## oxygen vacancy with 2 incorporated hydrogen atoms near the interface of amorphous Hf₀.₅Zr₀.₅O₂ on amorphous SiO₂, z = 1.2 Å into amorphous Hf₀.₅Zr₀.₅O₂, with z = 0 at interface 1
TASK results
remark: one site in one model; shallow levels aren't counted; the passivant doesn't stay bonded at the defect; a nearby site is lower; a lower state of another sort isn't counted; its depth differs with its charge
energetically favored charge state with the Fermi level at the top of the valence band of amorphous Hf₀.₅Zr₀.₅O₂: 4 e
stable charge state with the Fermi level at the conduction band minimum of a-Hf₀.₅Zr₀.₅O₂: 2 e